[the Bethe-Salpeter equation (on r²SCAN's bands, from G0W0's gap)] BaMgAs2O7 (P2_1/c), gap: G0W0: theoretical excitation energy of the lowest bright exciton (using the G0W0 quasiparticle gap) = 6.04 eV
[the Bethe-Salpeter equation (on r²SCAN's bands, from G0W0's gap)] strontium chloride (SrCl2) (P4/nmm), gap: G0W0: theoretical excitation energy of the lowest bright exciton (using the G0W0 quasiparticle gap) = 6.85 eV
[the Bethe-Salpeter equation (on r²SCAN's bands, from G0W0's gap)] Na2TaNbO6 (R3), gap: G0W0: theoretical excitation energy of the lowest bright exciton (using the G0W0 quasiparticle gap) = 5.17 eV
[the Bethe-Salpeter equation (on r²SCAN's bands, from G0W0's gap)] monoclinic zinc molybdate, gap: G0W0: theoretical excitation energy of the lowest bright exciton (using the G0W0 quasiparticle gap) = 3.22 eV
[the Bethe-Salpeter equation (on r²SCAN's bands, from G0W0's gap)] gamma-potassium nitrate: theoretical excitation energy of the lowest bright exciton (using the G0W0 quasiparticle gap) = 6.68 eV